Calculated properties

D023 ZrAl3 (I4/mmm) / GGA-PBE / electronic density of states near the Fermi level (within about 0.4 eV): 0.274 states/eV per atom
HfZrAu<sub>3</sub>In<sub>3</sub> (Fmm2) / GGA-PBE / electronic density of states near the Fermi level (within about 0.4 eV): 0.618 states/eV per atom / ΔE<sub>mix</sub> vs. P-4m2 Zr<sub>2</sub>Au<sub>3</sub>In<sub>3</sub> and P-4m2 Hf<sub>2</sub>Au<sub>3</sub>In<sub>3</sub>: -0.317 meV/atom
MgAl (R-3m), indium-for-aluminum substitution (In<sub>Al</sub>), site fraction 1/16 / GGA-PBE / electronic density of states near the Fermi level (within about 0.4 eV): 0.433 states/eV per atom
Lu<sub>2</sub>AlGaB<sub>8</sub> (Amm2), neutral gallium on the boron site (Ga<sub>B</sub>) (site 2 of 5), calculated in a cell of 24 atoms / r2SCAN+SOC / electronic density of states near the Fermi level (within about 0.4 eV): 0.131 states/eV per atom
Ga3AlAs2Sb2 (P3m1), Se substituting for Sb (site 2 of 2), 1 in 8 / DFT-LDA (remark: doubtful) / electronic density of states near the Fermi level (within about 0.4 eV): 0.123 states/eV per atom
AuCuSnBi (P3m1), Sb substituting for Sn, 1 in 9 / GGA-PBE / electronic density of states near the Fermi level (within about 0.4 eV): 0.392 states/eV per atom
TaV4WC6 (P-6) / GGA-PBEsol / electronic density of states near the Fermi level (within about 0.4 eV): 0.847 states/eV per atom / ΔE<sub>mix</sub> vs. P-62c V<sub>2</sub>WC<sub>3</sub> and P-62c TaV<sub>2</sub>C<sub>3</sub>: 2.418 meV/atom
NaTiO<sub>2</sub> (R3m), neutral sodium vacancy (V<sub>Na</sub>), calculated in a cell of 28 atoms / GGA-PBEsol / electronic density of states near the Fermi level (within about 0.4 eV): 0.449 states/eV per atom